Mn (Fm-3m), (001) surface, 3.5-Å-thick slab by DFT-PBE (remark: doubtful) -> calculated band gap 0.00 eV [expt.: bulk Mn (phase not stated): band gap = 0 eV (a metal, no gap)]
Co2Ni2As3P (Pmm2) by DFT-PBE -> volume 13.7 Å³ per atom
SiGe7 (P3m1), Sb substituting for Ge (site 5 of 7), 1 in 28 by DFT-r2SCAN (remark: doubtful: it includes the strain energy of another functional's geometry) -> substitution energy 0.85 eV
MgGeN2 (R-3m), (11-20) surface, 8.9-Å-thick slab by PET-OMat-S (machine-learned potential) -> surface energy 1.83 J/m²
Co2Si-type Ni2Ge, (010) surface, 3.8-Å-thick slab by DFT-PBEsol -> work function 4.80 eV
ScInO3 (R3c) by BLYP (remark: doubtful: it includes the strain energy of another functional's geometry) -> formation energy -2.59 eV per atom
Sc2TaNbN4O2 (Amm2) by DFT-PBE -> bulk modulus 147 GPa
Mo2SSe3 (P2/m), two-dimensional crystal, thickness of 2 layers by r2SCAN+D3(BJ) -> mean distance to the nearest neighbour 2.463 Å, height between the outermost atoms 9.730 Å, mean spacing of the layers 6.402 Å